Computed values

1. ordered Hf₀.₈Zr₀.₂ (I4/m): HSE06 bulk modulus K 99 GPa
2. LaCoAl5 (P4/mmm), at 6 GPa: r2SCAN (remark: without LO-TO splitting) highest Γ-point phonon frequency 405 cm⁻¹
3. NaSrAt₃ (P6₃/mmc), under 3 GPa pressure: GAM (remark: without LO-TO splitting) highest Γ-point phonon frequency 182 cm⁻¹
4. Sc₂RuIr (P4/mmm): LDA computed band gap 0.00 eV
5. LaNiGa₃ (I4mm): r2SCAN 300 K lattice-scattering resistivity in the basal plane 21.53 uOhm cm, phonon-induced electrical resistivity in the c direction at 300 K 26.95 uOhm cm, λep 0.470, electron mean free path at 300 K 6.385 nm
6. In₃BiTa₄O₁₆ (P1): r2SCAN+D3(BJ)-ATM (remark: doubtful: it includes the strain energy of another functional's geometry) mixing energy relative to BiTaO₄ and InTaO₄ in the P-1 structure 17.48 meV atom⁻¹
7. Mg2Zn4S2TeSe3 (C2): r2SCAN (remark: without LO-TO splitting) highest Γ-point phonon frequency 340 cm⁻¹
8. Sc₂AsSe (R-3m), at the lattice parameters of Sc₂AsS: r2SCAN density of states N(E) averaged over approximately EF ± 0.2 eV 0.376 states/eV per atom, mean magnitude of the group velocity on the Fermi surface 6.239 10⁵ m/s, Drude plasma energy ħω_p averaged over directions 5.010 eV, Drude ħω_p (ab-plane component) 5.149 eV, ħω_p,c 4.720 eV, ρ × λ (directional average) 13.84 10⁻¹⁶ Ω m²
9. Cu₂ZnSnSe₄ (P-42m): WC density of states N(E) averaged over approximately EF ± 0.4 eV 0.241 states/eV per atom
10. InAl₂Sn (Fm-3m): HSE06 average volume per atom 22.2 Å³ per atom
11. LiPdH (P4/mmm): HSE06 enthalpy of formation -0.50 eV/atom
12. ordered Hg₀.₅Zn₀.₅Se (Cm), under 1 GPa pressure: r2SCAN+SOC computed minimum direct energy gap 0.344 eV
13. MgLu₂O₄ (Fd-3m): PBEsol frequency of the lowest Γ-point optical mode (negative values denote imaginary frequencies) 51.99 cm⁻¹, orientationally averaged electronic relative permittivity εr,∞ 3.885, polarization-averaged long-wavelength refractive index 1.971, linear birefringence (e-ray index minus o-ray index) 0.000
14. Hf2ZrSe4Te2 (P3m1), at 1 GPa: LAK computed band gap 0.00 eV
15. HfS₃ (P2₁/m), +4.5% [010] uniaxial strain: LDA (VWN) computed band gap 1.11 eV [experiment: unstrained HfS3 (ZrSe3 type, P21/m): optical gap 2.8 eV (optical absorption)]
16. Y₂Hf₂RuIr₃ (I4mm): OFR2 (remark: doubtful: it includes the strain energy of another functional's geometry) enthalpy of formation -0.85 eV/atom